First-principles data

r2SCAN+rVV10 predicts that LaInC (space group #129) (constrained to the LaInO lattice) (remark: doubtful) has a density of states within about 0.2 eV of the Fermi level of 0.785 states/eV per atom. revTPSS gives ordered AlP0.5As0.5 (space group #166) ((0001) plane strained biaxially by +1.6%) a density of states within about 0.2 eV of the Fermi level of 0.324 states/eV per atom, an energy relative to the unstrained cell of 3.808 meV/atom and a mean in-plane stress, positive in tension of 2.237 GPa. MS1 predicts that TiV (space group #11) has a density of states within about 0.2 eV of the Fermi level of 1.529 states/eV per atom and a mean Fermi velocity of 2.289 10⁵ m/s. WC predicts that B2 NiAl (space group #221) (+1% [110] uniaxial strain) has a density of states within about 0.2 eV of the Fermi level of 0.417 states/eV per atom and a mean Fermi velocity of 6.968 10⁵ m/s. PBEsol predicts that Ce3CrN (space group #221) (constrained to the Ce3AlN lattice) has a density of states within about 0.2 eV of the Fermi level of 2.453 states/eV per atom and a spin polarisation near the Fermi level of -20.55 %. r2SCAN+SOC gives Ti2RuMoN4 (space group #187) (constrained to the Ti2NbMoN4 lattice) a density of states within about 0.2 eV of the Fermi level of 0.572 states/eV per atom. SCAN gives Zr2Mo2CN3 (space group #65) (constrained to the Zr2Nb2CN3 lattice) a density of states within about 0.2 eV of the Fermi level of 0.525 states/eV per atom. r2SCAN+D3(BJ) gives HfV3N4 (space group #139) a density of states within about 0.2 eV of the Fermi level of 0.814 states/eV per atom. r2SCAN predicts that CoBiS (space group #31) has a density of states within about 0.2 eV of the Fermi level of 0.284 states/eV per atom. PBEsol gives La3SbBi2 (space group #164) a density of states within about 0.2 eV of the Fermi level of 0.156 states/eV per atom. LDA+SOC gives MoPt2Cu (space group #123) a density of states within about 0.2 eV of the Fermi level of 0.525 states/eV per atom. HSE06 predicts that IrNiGeSi (space group #26) has a density of states within about 0.2 eV of the Fermi level of 0.242 states/eV per atom. LDA predicts that CaAuZn2Sn (space group #107) has a density of states within about 0.2 eV of the Fermi level of 0.424 states/eV per atom. PBEsol predicts that ScIn2Te2S2 (space group Cm) has a density of states within about 0.2 eV of the Fermi level of 0.389 states/eV per atom. PBEsol predicts that A15 V3Ga (space group Pm-3n) (on the lattice of V3Al) has a density of states within about 0.2 eV of the Fermi level of 1.851 states/eV per atom. PBEsol gives VTaCO (space group #187) a density of states within about 0.2 eV of the Fermi level of 0.685 states/eV per atom, a mean Fermi velocity of 3.079 10⁵ m/s, a Drude plasma energy (mean over directions) of 4.409 eV, a Drude plasma energy (in the basal plane) of 4.241 eV, a Drude plasma energy (along c) of 4.728 eV and a resistivity times mean free path, ρλ (mean over directions) of 9.851 10⁻¹⁶ Ω m².